crystal & case & method & remark & core-level N 1s binding-energy shift (relative to N bonded to 2 C and Si in gaseous SiMe3(NC4H8)) [eV] \\
\hline
amorphous SiO$_{2}$ with 4.1 OH groups/nm² & N atom (in a molecule with no bond to the surface; bonded to 2 C and Si; accepting an H bond from O) of intact adsorbed trimethyl(pyrrolidino)silane, coverage 0.69 per nm² & HSE06 ΔSCF on r2SCAN+rVV10 geometries & not checked against measurements; one small patch, and a learned potential made the glass; the surface is metastable, as it has a lower form; at best metastable, as a reacted form is lower & 0.94 \\